At the GGA-PBEsol level, TiCo5S6 (P-31m, No. 162) (remark: doubtful: the cell and its end members may not have kept one structure) shows a formation energy referenced to the P63/mmc phases of TiS and CoS of 29.79 meV per atom.

At the PET-OMat-S (machine-learned potential) level, TiCoS2 (P-31m, No. 162) (remark: doubtful: the cell and its end members may not have kept one structure) shows a formation energy referenced to the P63/mmc phases of TiS and CoS of 54.43 meV per atom.